Computed values

Crystal, Symmetry, System, Theory, Remark, Activation energy of diffusion at a fixed vacancy concentration [eV]
Nb2N, P-31m, "Li migration by the vacancy mechanism, on Nb's site, paired with a vacancy of Nb", PBEsol on r2SCAN geometries, the same calculation in r2SCAN missed its lab check, 2.82
MoSi2, I4/mmm, "Fe migration by the vacancy mechanism, on Mo's site, paired with a vacancy of Mo", PBEsol on r2SCAN geometries, the same calculation in r2SCAN missed its lab check; may not be converged with the cell's size; an upper bound, 5.99
RuAl (ruthenium aluminide), "Pm-3m, No. 221", "vacancy-mediated migration of Hf, starting from Hf on Ru's site and a vacancy of Ru, whose lowest pair has Hf moved to Al's site", optB86b-vdW on r2SCAN geometries, the same calculation in r2SCAN missed its lab check; an upper bound, 2.11
Ta2AlC, P63/mmc, "Ni migration by the vacancy mechanism, on Al's site, paired with a vacancy of Al", DFT-r2SCAN, this method missed its lab check; a lower path may be missing, 0.82
Ti₂AlN, "P6₃/mmc, No. 194", "vacancy-mediated migration of Ta, on Al's site, paired with a vacancy of Al", DFT-r2SCAN, this method missed its lab check, 1.02
TiSi2, Cmcm, "Bi migration by the vacancy mechanism, on Si's site, paired with a vacancy of Si, axes a < c < b", optB86b-vdW on r2SCAN geometries, the same calculation in r2SCAN missed its lab check, 0.18
Mo₂C (dimolybdenum carbide), "Pbcn, No. 60", "vacancy-mediated migration of Pd, on Mo's site, paired with a vacancy of Mo, axes a < c < b", RPBE on r2SCAN geometries, the same calculation in r2SCAN missed its lab check, 2.36
RuSi, Pm-3m, "Ga migration by the vacancy mechanism, on Si's site, paired with a vacancy of Si", optB86b-vdW on r2SCAN geometries, the same calculation in r2SCAN missed its lab check; may not be converged with the cell's size, 1.78
RhSi (rhodium silicide), "Pnma, No. 62", "vacancy-mediated migration of Cd, on Si's site, paired with a vacancy of Si, axes b < a < c", optB86b-vdW on r2SCAN geometries, the same calculation in r2SCAN missed its lab check, 0.69
VN (vanadium mononitride), "P-6m2, No. 187", "vacancy-mediated migration of Mn, on N's site, paired with a vacancy of N", PBEsol on r2SCAN geometries, the same calculation in r2SCAN missed its lab check; a lower path may be missing, 2.81
Nb4N3, I4/mmm, "Au migration by the vacancy mechanism, on Nb's site, paired with a vacancy of Nb", RPBE on r2SCAN geometries, the same calculation in r2SCAN missed its lab check, 2.95
V2AlC, P63/mmc, "Nb migration by the vacancy mechanism, on Al's site, paired with a vacancy of Al", PBEsol on r2SCAN geometries, the same calculation in r2SCAN missed its lab check, 1.06
Ta₂C (tantalum hemicarbide), "P-3m1, No. 164", "vacancy-mediated migration of Rh, on Ta's site, paired with a vacancy of Ta", RPBE on r2SCAN geometries, the same calculation in r2SCAN missed its lab check, 2.54
NiSi2, Fm-3m, "Pd migration by the vacancy mechanism, on Si's site, paired with a vacancy of Si", RPBE on r2SCAN geometries, "the same calculation in r2SCAN missed its lab check; a lower, disordered structure isn't counted; may not be converged with the cell's size", 1.61
Mo₃Si (trimolybdenum silicide), "Pm-3n, No. 223", "vacancy-mediated migration of W, on Mo's site, paired with a vacancy of Mo", DFT-r2SCAN, this method missed its lab check; an upper bound, 3.26
Ti2AlC, P63/mmc, "Re migration by the vacancy mechanism, on Al's site, paired with a vacancy of Al", RPBE on r2SCAN geometries, the same calculation in r2SCAN missed its lab check, 0.56